| Crystal | Space group | Case | Theory | Remark | Lattice thermal conductivity at 300 K with defect scattering from the mass difference only [W/(m K)] |
|---|---|---|---|---|---|
| 4H-silicon carbide | No. 186 | Sn on the C site, 4H polytype, hexagonal (h) C site, charge +1, 1 unpaired electron, no free-carrier scattering, 1e20 defects/cm³, averaged over directions | r2SCAN + T-matrix and Boltzmann transport | this method missed its lab check on dopants that give free carriers; leaves out scattering by the defect's spin or reorientation; rough, as its electronic state depends on the k-points | 157 |